DFT results

According to PET-OMat-S (machine-learned potential), Mg2CdZn2O5 (R3m) has an incompressibility of 112 GPa.
According to r2SCAN, GaSb (Cmc21) has a volume per atom of 28.8 A^3/atom.
According to r2SCAN+D3(BJ), Mg2GaPN4 (Pmn21) (remark: doubtful) has a directional harmonic mean hole mass ⟨1/mh*⟩⁻¹ of 1.556 m0.
At the MACE-MPA-0 (machine-learned potential) level, Fe4Cu5 (I4/mmm) shows a wavenumber of the lowest-lying optical phonon at the Brillouin zone centre (negative if imaginary) of 104.5 1/cm.
According to PET-OMAD-S (machine-learned potential), RbBiTe2 (R-3m) has a wavenumber of the lowest-lying optical phonon at the Brillouin zone centre (negative if imaginary) of 56.68 1/cm.
At the PET-MAD-S 1.6+D3(BJ) (machine-learned potential) level, ordered In0.5Al0.5P (P3m1) ((0001)-plane biaxial strain: +3%) shows a κl,avg (300 K) of 34.96 W m⁻¹ K⁻¹, a phonon thermal conductivity perpendicular to the c-axis at 300 K of 40.17 W m⁻¹ K⁻¹, a κph ∥ c at 300 K of 24.53 W m⁻¹ K⁻¹ and a κl,avg (300 K, no isotope scattering) of 35.07 W m⁻¹ K⁻¹.
According to HSE12s, HfInSn (Cmcm) has a volume per atom of 22.3 A^3/atom.
At the r2SCAN+D3(BJ)-ATM level, CsRbHgTe (I-4m2) shows a calculated band gap of 2.22 eV.
According to HSE06, Y2RuNi (P4/mmm) has a volume per atom of 19.3 A^3/atom.
At the PBEsol level, Hf2AlN3 (Immm) shows a volume per atom of 10.5 A^3/atom.
At the r2SCAN level, CaZrSb (P4/nmm) shows a density of 5.233 g cm⁻³, an average distance from each atom to its closest neighbor of 3.108 Å, an a of 4.394 Å, a unit cell dimension c of 8.319 Å and an average distance from the Zr site to its 8 nearest neighbors of 3.088 Å.
At the sX-LDA level, LaPtAl3 (I4mm) (on the lattice of SrPtAl3) shows a calculated band gap of 0.00 eV.
According to PET-OMat-S (machine-learned potential), LaCo2Ga2B (P4/mmm) (remark: without LO-TO splitting) has a maximum zone-center phonon frequency (no LO-TO splitting) of 525 1/cm.
At the r2SCAN+SOC level, Ga2PN (P4/mmm) shows an electronic DOS in a window of about ±0.4 eV centered on the Fermi energy of 0.365 states/eV per atom.
According to r2SCAN, Nb2Mo4IrAl (Pm) has a volume per atom of 15.9 A^3/atom.
According to EAM (force field), Au8Al (I4/mmm) (remark: without LO-TO splitting) has a maximum zone-center phonon frequency (no LO-TO splitting) of 208 1/cm.
According to PBEsol, Ti4GaGe (P4/mmm) has an intrinsic resistivity at 300 K of 53.2 micro-ohm cm.
At the r2SCAN level, delafossite CuAlO2 (R-3m) (under uniaxial strain of -1% in the [0001] direction) shows a strain energy Es of 1.918 meV per atom and a uniaxial stress (tension positive) of -5.782 GPa.
At the DD-RSH-CAM level, CsPH2 (Imm2) shows a calculated band gap of 4.10 eV.
According to r2SCAN-L, Zr2AlN3 (Immm) has an electronic DOS in a window of about ±0.2 eV centered on the Fermi energy of 0.258 states/eV per atom.
According to PET-MAD-S 1.6 (machine-learned potential), Ca2MgO3 (Immm) (at 1.5 GPa) has a volume per atom of 12.2 A^3/atom.
At the LDA level, ordered Sc0.5Al0.5N (P4/mmm) shows a calculated band gap of 0.59 eV.
At the optB86b-vdW level, HfZrAsN (R3m) shows an electronic DOS in a window of about ±0.4 eV centered on the Fermi energy of 0.126 states/eV per atom.
According to r2SCAN+SOC, Ba5In (P4/mmm) ((100)-plane biaxial strain: +2.4%) has a volume per atom of 59.7 A^3/atom.